DFT results

| Formula | Space group | Theory | Result |
|---|---|---|---|
| Li2ZrBr6 | #162 | r²SCAN+rVV10 | m_h* (ab plane) 3.8 m0; m*_h,∥c 0.56 m0 |
| CoF2 | Pbcn | r²SCAN+U | m*_h,b 4.1 m0; hole effective mass along [100] 8.6 m0; m*_h,∥c 14 m0 |
| V2FeRuAs2 | #6 | r2SCAN | m* of holes at 13° from the normal to (100) 0.94 m0; m*_h,b 1.1 m0; hole mass 13° off the c-axis 1.4 m0 |
| Ce2Br2Cl3 | C2/m | r²SCAN+U | hole mass along an axis tilted 23° from [101] 8.2 m0; m*_h,b 32 m0; hole mass along an axis tilted 4° from [10−1] 43 m0 |
| NaAg2AuCl8 | P2/m | r²SCAN+rVV10 | m*_h,b 3.6 m0; hole mass along an axis tilted 14° from [10−1] 10 m0; hole mass along an axis tilted 6° from [101] 44 m0 |
| ordered Cs0.25Rb0.25K0.5I | #10 | r²SCAN+rVV10 | m_h* along [101] 2.4 m0; m*_h,b 2.4 m0; m_h* along [10−1] 2.9 m0 |
| monoclinic Li3Sc2(PO4)3 | - | r2SCAN | hole effective mass at 16° from the a axis 3.1 m0; m*_h,b 5.8 m0; hole effective mass at 16 degrees from the direction perpendicular to the ab plane 6.8 m0 |
| BaAuCmSe3 | #63 | r²SCAN+rVV10 | hole effective mass along [100] 0.36 m0; m*_h,∥c 1.2 m0; m*_h,b 1.4 m0 |